DFT results

HSE06-D3(BJ)//r2SCAN+rVV10 with a ωB97M-V cluster correction gives the etch step (*O)3Si(NH2) + H2O(g) → (*O)3Si(OH) + NH3(g) (H2O replacing NH2) on α-cristobalite SiO2(101) with 4.9 NH2 per nm² (1.63 nm² cell) (remark: r2SCAN+rVV10 missed its lab check on barriers; the surface is metastable, as it has a lower form) a forward barrier from the adsorbed state of 1.54 eV, a ΔE‡ measured from the separated reactants of 1.01 eV and a reverse barrier from the adsorbed products of 1.60 eV.